amorphous SiO2 with 4.1 OH per nm², reaction Hhfac → hfac* + H* (by O-H scission, opening one of the surface's Si-O bonds; Hhfac = hexafluoroacetylacetone (enol)), 1.45 nm² cell by rev-vdW-DF2//r2SCAN+rVV10 (remark: not checked against measurements; one patch of a glass that a learned potential made; the slab has a lower form) → reaction energy (from the separated reactants to the adsorbed products) -0.02 eV
a-InGaZnO$_4$ (low density, 5.53 g/cc), H atom (neighbours Zn at 1.55 Å (which has 2 O), Zn at 1.81 Å (4 O); nearest O at 2.56 and 2.56 Å) at an O vacancy holding two H (charge 0; as two H on metals; the missing O was bonded to 3 In and 1 Ga; nearest metals Ga at 1.9 Å, In at 2.3 Å, In at 2.4 Å, In at 2.8 Å and In at 3.6 Å) by LAK on r2SCAN geometries (remark: such values missed their lab check, which had only other elements; a learned potential made the glass; includes a lasting rearrangement of the glass) → quadrupole coupling C_Q of ²H 0.078 MHz, field-gradient asymmetry η 0.27